Computed values

With MACE-MPA-0 (machine-learned potential), we obtain for CoNi2Ga (space group P4/mmm) (-3% uniaxial strain parallel to [001]) an E_strain of 4.255 meV/atom and an applied uniaxial stress (σ > 0 for tension) of -3.557 GPa.
With PBEsol, we obtain for CsRbAgSb (space group Ama2) (biaxial ε∥ = -1.5%, (001) plane) an E_strain of 2.039 meV/atom and a mean in-plane stress (negative in compression) of -0.577 GPa.
Calculations on hexagonal zinc telluride (space group P6_3mc) (biaxial ε∥ = +2.4%, (10-10) plane) with Stillinger-Weber (force field) yield an E_strain of 8.342 meV/atom and a mean in-plane stress (negative in compression) of 1.996 GPa.
With rVV10, we obtain for 1T-hafnium(IV) selenide (space group P-3m1) (strained +4.5% in shear between [1-100] and [0001]) an E_strain of 1.618 meV/atom and a shear stress of 0.417 GPa.
With PET-OMat-S (machine-learned potential), we obtain for LuAl2Si2 (space group P-3m1) (biaxial ε∥ = -0.8%, (0001) plane) an E_strain of 1.141 meV/atom and a mean in-plane stress (negative in compression) of -1.170 GPa.
Calculations on CsNaPdH2 (space group I4mm) (+1.5% biaxial strain in (001), no Poisson relaxation) with r²SCAN yield an E_strain of 1.251 meV/atom and a mean in-plane stress (negative in compression) of 0.577 GPa.
With r²SCAN, we obtain for HfTe (space group I4_1md) (strained +6.75% in shear between [110] and [001]) an E_strain of 16.88 meV/atom and a shear stress of 3.542 GPa.
Calculations on SbAsN6 (space group R3) (+1% uniaxial strain parallel to [11-20]) with PBEsol yield an E_strain of 0.280 meV/atom and an applied uniaxial stress (σ > 0 for tension) of 0.768 GPa.
With rVV10, we obtain for 2H-stannic sulfide (space group P-3m1) (biaxial ε∥ = -1.6%, (10-10) plane) an E_strain of 3.194 meV/atom and a mean in-plane stress (negative in compression) of -1.407 GPa.
With PBEsol, we obtain for Mg2AgAlSe4 (space group I-42m) (+2.4% biaxial strain in the (001) plane, other dimensions held) an E_strain of 9.883 meV/atom and a mean in-plane stress (negative in compression) of 2.498 GPa.
With MACE-MPA-0 (machine-learned potential), we obtain for HfRuIrAl (space group F-43m) (+1% uniaxial strain parallel to [111]) an E_strain of 1.418 meV/atom and an applied uniaxial stress (σ > 0 for tension) of 2.910 GPa.
Calculations on Hf2Pt2ZnHg (space group C2/m) (+1.6% biaxial strain in the (001) plane, other dimensions held) with SevenNet-l3i5 (machine-learned potential) yield an E_strain of 8.451 meV/atom and a mean in-plane stress (negative in compression) of 4.447 GPa.